DFT results

Formula	System	Theory	Remark	Barrier height [eV]
clean Ru(0001) surface	reaction C6H18NSi2* → CH2* + C5H16NSi2* at a full inhibitor layer of hexamethyldisilazane (bound by SiMe3(NHSiMe3) → Si2C6H18N* + ½ H2; 1.9 per nm²), 1.57 nm² of surface per supercell	r²SCAN+rVV10	this method missed its lab check on layers' densities and losses	0.15